Simulation summary

formula & case & method & remark & result \\
\hline
cyclo[CH(SiCl3)CHCHCHCH](ads) → cyclo[CH(SiCl2)CHCHCHCH](ads) + Cl(ads) over Si-terminated CoSi2 (111) & - & harmonic transition-state theory on RPBE//rev-vdW-DF2 & the reactant is unbound in this method, so this means little & log10 of the forward rate constant in s⁻¹ (200 °C) -0.7; log10 of the forward rate constant in s⁻¹ (300 °C) 1.7; log10 of the forward rate constant in s⁻¹ (400 °C) 3.4 \\
surface reaction CH3CH(CH)CH3* → CH3CH(C)CH3* + H* on the Al-terminated γ-TiAl(110) surface & - & optB88-vdW//rev-vdW-DF2 & not checked against measurements & reaction energy (each species adsorbed separately) -0.44 eV \\
complex between the products Pt(CH2CHCH2)(CH3O) and CH3CHCH2 of the gas-phase Pt(CH2CHCH2)2 + CH3OH protolysis & S = 0 & ωB97X-D3(BJ) & - & entropy at 298 K and 1 bar relative to the separated reactants -149.3 J/(mol K); total Hirshfeld charge on the first reactant's atoms 0.30 e \\
silicon-rich a-SiN:H ([H] = 13 at.%, cell composition Si52N56H16) & reaction Si-N + H2 → Si-H + H-N of one molecule with one Si-N bond, for one 1.71 Å Si–N linkage taken as typical, its attacked Si having 4 bonds to N and its outgoing N bridging 3 Si at 105° and 117° to the linkage, computed at the transition state & r2SCAN+rVV10 & the glass is a bond-switching model; other bonds change too; the attacked bond doesn't fully break & Bader charge of the attacked Si 3.06 e; Bader charge of the leaving N -2.13 e; Bader charge of the molecule's attacking H -0.55 e; Bader charge of the transferred H 0.36 e \\
anatase TiO2 supercell of 8 formula units with 2 In substituting for Ti and 2 Cl for O & most stable configuration found, cell and ions fully relaxed, Cm symmetry & r2SCAN+rVV10 & not checked against measurements; the anatase cell is probably only metastable & effective coordination number of In 4.7; largest displacement of In from its ideal site 0.62 Å; largest displacement of O from its ideal site 0.42 Å; largest displacement of Cl from its ideal site 0.59 Å \\
a-HfO2 functionalized with OH at 6.7 groups/nm² & surface Hf atom (bonded to 6 O, and to N of the adsorbate; 1.4 Å below the adsorbate-free surface's top heavy atom) beside intact adsorbed HfCp(NMe2)3, adsorption density 0.84 nm⁻² & r2SCAN on r2SCAN+rVV10 geometries & one small patch, and a learned potential made the glass; at best metastable, as a reacted form is lower; a bond of the surface opens & Bader charge of Hf (ground state) 2.65 e; Bader charge of Hf (with the core hole, counting its charge) 2.77 e \\
amorphous SiO2 with 4.1 OH per 100 Å² of surface & (cyclopentadienyl)tris(dimethylamido)hafnium adsorbed on a full inhibitor layer of methanesulfonic acid (bound by MeSO3H + OH* → CH3SO3* + H2O; 3.4 per nm²), slab cell with a surface area of 1.45 nm² & ωB97M-V//r2SCAN+rVV10 & not checked against measurements; one patch of a glass that a learned potential made; the slab has a lower form & molecular adsorption energy (negative if bound) -0.85 eV \\
zinc-blende ZnS & sulfur divacancy, lowest formation energy configuration for each q & DD-r2SCAN & not checked against measurements & relaxation volume (charge -2, Fermi level at the valence band top) -43.1 Å³; relaxation volume (charge -2, Fermi level at the conduction band bottom) -62.8 Å³; slope of the formation energy with tensile biaxial strain in the (001) plane (charge -2, Fermi level at the valence band top, minimum over orientations) 142 meV/%; slope of the formation energy with tensile biaxial strain in the (001) plane (charge -2, Fermi level at the valence band top, maximum over orientations) 219 meV/%; slope of the formation energy with tensile strain under uniaxial stress along [110] (charge -2, Fermi level at the valence band top, minimum over orientations) 35 meV/%; slope of the formation energy with tensile strain under uniaxial stress along [110] (charge -2, Fermi level at the valence band top, maximum over orientations) 123 meV/% \\